## rearranged form of amorphous HfO2 with F, then modified (added HF: 6.7 per nm²), recoil ejection of HfF5 from the surface, kick along the outward normal to the group HfF5 as a whole with ligands that it shared with its neighbours, which has 2 Hf-F and 3 F-Hf bonds to the surface and whose Hf lies 1.62 Å below the highest atom, 1.19 nm² cell at 0 K
r2SCAN results
remark: a learned potential made the glass
mean hafnium-fluorine bond length to the surface before the kick: 2.11 Å
mean fluorine-hafnium bond length to the surface before the kick: 2.12 Å
mean Hf–F bond distance within the group prior to the kick: 2.04 Å
Σq_Bader of the group before the kick: -0.82 e
initial Bader charge of the Hf recoil atom: 2.78 e
mean partial charge from Bader analysis on the fluorine attached to it before momentum transfer: -0.75 e